Ca2AsI (space group R-3m, No. 166), temperature: 300, doping: 19 by scattering in proportion to the density of states in r2SCAN with spin-orbit coupling => Seebeck coefficient at 300 K and an electron concentration of 10¹⁹ cm⁻³ (scattering rate proportional to the DOS) -256 μV K⁻¹, thermopower at 300 K for 10¹⁹ cm⁻³ hole doping with a scattering rate proportional to the density of states 193 μV K⁻¹
Pd2ICl3 (space group P1, No. 1), temperature: 300, bands: hse06, doping: 19 by Boltzmann transport with scattering in proportion to the density of states (r2SCAN's bands fitted to HSE06's, with spin-orbit coupling) => Seebeck coefficient at 300 K and an electron concentration of 10¹⁹ cm⁻³ (scattering rate proportional to the DOS) -188 μV K⁻¹, thermopower at 300 K for 10¹⁹ cm⁻³ hole doping with a scattering rate proportional to the density of states 309 μV K⁻¹